Computed values

SrAg3Au2 (P4/nmm) by r2SCAN+rVV10 -> average volume per atom 22.6 Å³ per atom
CdIr2Se4 (Fd-3m) by r2SCAN+rVV10 -> ρ 8.86 g/cm3, energy above the convex hull of competing phases 23 meV atom⁻¹, E_coh 4.35 eV/atom